{"compound": "baddeleyite-type HfO2", "system": "S replacing O next to Sn replacing Hf, charge +1, spin 1/2, on the O site with 3 Hf at a mean 2.08 Å, about C1 symmetry, nucleus: Hf with 7 O at 2.05 to 2.31 Å and 1 S at 2.88 Å, 2.88 Å from the atom with the most spin", "method": "r2SCAN on HSE06 geometries", "remark": "this charge is never the stable one; the isotropic part lacks core polarization", "isotropic ¹⁷⁷Hf hyperfine coupling a [MHz]": -11.5, "axial ¹⁷⁷Hf hyperfine coupling b (A∥ = a + 2b) [MHz]": 0.35}